Simulation summary

Formula, Case, Theory, Remark, Elastic constant C11 [GPa], Elastic constant C12 [GPa], Elastic constant C13 [GPa], Elastic constant C33 [GPa], Elastic constant C44 [GPa]
scandium-doped wurtzite GaN (50% of cation sites), "(0001) thin film under -2% biaxial strain, one quasirandom Ga24Sc24N48 supercell, monodomain state", DFT-r2SCAN, not checked against measurements, 275, 152, 132, 211, 68
gadolinium-doped wurtzite Al0.67Sc0.33N (8.33% of cation sites), "no applied stress, one SQS realization with cell contents Al28Sc16Gd4N48, uniformly poled (one domain)", DFT-r2SCAN, not checked against measurements, 272, 142, 127, 203, 92